Simulation summary

A neutral scandium monovacancy (site 4 of 4) in Sc$_{5}$In$_{2}$AlN$_{8}$ (scandium indium aluminum nitride) (#21) (48-atom cell, chemical potentials of the pure elements) was studied in PET-OMat-S (machine-learned potential), where its defect formation energy equals 8.5 eV.